Calculated properties

formula, space group, system, theory, result, measured
NbS2, #8, -, r²SCAN+D3(BJ), unit-cell parameter a 5.772 angstrom; b-axis length 3.332 angstrom; c lattice constant 6.364 angstrom; volumetric mass density 4.470 g/cc; mean nearest-neighbour (NN) spacing 2.472 angstrom; average bond length from Nb to its 6 closest atoms 2.472 angstrom, "NbS2 (rhombohedral, R3m): density 4.4 g/cm³ (298 K)"
Sr4BiTe2Br, I4/mmm, "(100) surface, 13.2 Å film", GGA-PBEsol, electron affinity (EA) 2.7 eV, -